r²SCAN predicts that AgCu2O2(SO4)2 (C2/m) has an electronic DOS at the Fermi energy of 0.064 per eV per atom.
r2SCAN+U gives CaNiO9P2Sn (Pnma, no. 62) a mean net atomic charge of Ca from Bader analysis of 1.68 e, a mean net atomic charge of Ni from Bader analysis of 1.41 e, a mean net atomic charge of Sn from Bader analysis of 2.65 e, a mean net atomic charge of P from Bader analysis of 3.88 e and a mean net atomic charge of O from Bader analysis of -1.50 e.
r²SCAN gives RuScY (I4mm, no. 107) an ε′(633 nm) of -0.30 and an imaginary relative permittivity (2nk) at 633 nm of 16.
r²SCAN gives Cu4Pd7Zn (P-3m1, no. 164) an ε′(633 nm) of -9.1 and an imaginary relative permittivity (2nk) at 633 nm of 18.
HSE gives Ce2MnS6Sc (R3, no. 146) a calculated bandgap energy of 1.4 eV.
r²SCAN predicts that GeMn2Zn (P4/mmm, no. 123) has a calculated bandgap energy of 0.0 eV.
r2SCAN+rVV10 shifted to the HSE06 gap predicts that AgO8Re2 (P-1, no. 2) has a n(0) of 2.02, an ion-clamped dielectric constant of 4.10, an index of refraction n for 589 nm light of 2.13, a Δn(λ → ∞) of 0.121, a Δn at 589 nm of 0.171 and a direct absorption edge (α = 1 μm⁻¹) of 2.40 eV.
r2SCAN shifted to the HSE06 gap predicts that AuO2Y (R-3m, no. 166) has an index of refraction at 589 nm for light polarized perpendicular to the c-axis of 2.41 and a refractive index for 589 nm light polarised parallel to the c-axis of 2.22.
r²SCAN gives La2Mg4PdRh (Amm2, no. 38) an intensity reflection coefficient at 450 nm of 54 %, an intensity reflection coefficient at 550 nm of 60 %, an intensity reflection coefficient at 633 nm of 58 % and an intensity reflection coefficient at 650 nm of 58 %.
r2SCAN+rVV10 predicts that BaPd2Sb (Pmmn) has a ρλ figure of merit along the worst transport axis of 87.4 ×10⁻¹⁶ Ω m².
r2SCAN+rVV10 predicts that Br10Pr6Ru (P-1, no. 2) has a conduction-band effective mass at 5° from [11−1] of 4.8 m₀, a conduction-band effective mass at 9° from [111] of 9.4 m₀ and a m_e* at 20° from a of 30 m₀.
r²SCAN gives PdAsO4 (C2/c) an average volume per atom of 15 Å^3/atom.
r2SCAN+SOC gives Ba2MnNbO6 (I4/mmm) a magnetocrystalline anisotropy K of 0.91 MJ/m³ and a MCA energy of 0.76 meV per magnetic atom.
r²SCAN gives Mg6Sr3Zn5 (Pmmn, no. 59) an average volume per atom of 24 Å^3/atom.
r2SCAN+rVV10 gives As2Ba2Na3PSr (Amm2, no. 38) an electric field gradient V_zz at P of -0.48 ×10²¹ V/m² and a η of the EFG at P of 0.37.
HSE predicts that C16H13BrO2S (P-1, no. 2) has a calculated bandgap energy of 3.4 eV.
r²SCAN gives CaSc (P4/nmm, no. 129) a mean Bader atomic volume of calcium of 22.5 Å^3 and a mean Bader atomic volume of scandium of 39.7 Å^3.
r²SCAN gives AgCu2Pd5 (I4/mmm, no. 139) an Im ε_inter at ħω = 3 eV of 8.9 and an Im ε_inter at ħω = 5 eV of 5.6.
r²SCAN predicts that Si2Y6Zn (Immm, no. 71) has a formation enthalpy of -0.5 eV/atom.
r²SCAN predicts that VWCo6 (P-6m2) has a mean net atomic charge of V from Bader analysis of 1.15 e, a mean net atomic charge of W from Bader analysis of 0.72 e and a mean net atomic charge of Co from Bader analysis of -0.31 e.
r²SCAN gives PdZn3 (I4/mmm, no. 139) a formation enthalpy of -0.4 eV/atom.
r²SCAN predicts that MnCo2NiGa4 (R-3m) has an ε′(633 nm) of 0.11 and an imaginary relative permittivity (2nk) at 633 nm of 14.
r²SCAN predicts that Zr2AsP (R3m) has a Fermi-level DOS projected onto Zr 4d orbitals (per eV per Zr atom) of 0.30, a Fermi-level DOS projected onto As 4s orbitals (per eV per As atom) of 0.002, a Fermi-level DOS projected onto As 4p orbitals (per eV per As atom) of 0.019 and a Fermi-level DOS projected onto P 3p orbitals (per eV per P atom) of 0.014.
r2SCAN+U predicts that Ba2ErCu3O6 (P4/mmm) (remark: 4f levels left out) has an energy above the ground-state hull of 0.0 meV per atom, a mass per unit volume of 6.92 g/cm³ and a net magnetic moment excluding 4f moments of 0.00 μB per formula unit.
r²SCAN gives BEu2IN2 (R-3m, no. 166) an average volume per atom of 22 Å^3/atom.
r²SCAN gives Na3O8Pd3Rh (C2/m, no. 12) a nearest-neighbour Pd–O distance of 2.00 Å, a nearest-neighbour Rh–O distance of 2.06 Å and a nearest-neighbour Na–O distance of 2.21 Å.
r2SCAN+rVV10 predicts that BaMnSe3Sr (Pnma, no. 62) has a c-axis hole effective mass of 1.5 m₀, a m*_h,a of 2.7 m₀ and a b-axis hole effective mass of 9.2 m₀.
r2SCAN+U predicts that Ra2U2O7 (Imma) has a nearest-neighbour U–O distance of 2.05 Å and a nearest-neighbour Ra–O distance of 2.64 Å.
r2SCAN+rVV10 predicts that Ba3Pt (Cmmm, no. 65) has a n(Ba 5p) per atom summed over filled states of 6.0, an E_F-referenced center of mass of the occupied Ba 5p partial DOS of -14.37 eV, a n(Pt 5d) per atom summed over filled states of 9.5 and an E_F-referenced center of mass of the occupied Pt 5d partial DOS of -3.10 eV.
r²SCAN gives Ca3MgZn3 (C2/m, no. 12) an Im ε_inter at ħω = 0.5 eV of 110, an Im ε_inter at ħω = 0.75 eV of 50, an Im ε_inter at ħω = 1 eV of 29, an Im ε_inter at ħω = 1.25 eV of 21, an Im ε_inter at ħω = 1.5 eV of 13 and an Im ε_inter at ħω = 2 eV of 7.2.
r²SCAN predicts that YCu6Al6 (Immm) has an average volume per atom of 14 Å^3/atom.
r2SCAN+U gives MoO7P2 (C2, no. 5) an electric field gradient V_zz at Mo of -15.6 ×10²¹ V/m², a η of the EFG at Mo of 0.21, an unsigned quadrupole coupling constant (QCC) of Mo of 8.32 MHz, a highest pure quadrupole resonance frequency of molybdenum of 2.47 MHz, an electric field gradient V_zz at P of 4.56 ×10²¹ V/m² and a η of the EFG at P of 0.46.